Computed values

| crystal | case | method | remark | zero-point energy correction to the activation energy from the adsorbed state [eV] | difference in zero-point energy between the transition state and the separated reactants [eV] |
|---|---|---|---|---|---|
| clean Si(001)-2×1 | reaction Si2H6(g) → Si2H5* + H* (dissociative adsorption; Si2H5 goes to the Sb atom and H to the Si atom) at the two atoms of one dimer (bare Si and bare Sb), 2.36 nm² cell | r2SCAN+rVV10 | the saddle covers only part of the step | -0.06 | -0.04 |